Task: estimate the HSE06 result for Zr2Mo3HfC2N4 (Amm2, #38) (remark: doubtful: the cell and its end members may not have kept one structure).
Answer: enthalpy of mixing ΔH_mix from the I4/mmm end members Hf2ZrCN2 and Mo2ZrCN2 -6.386 meV atom⁻¹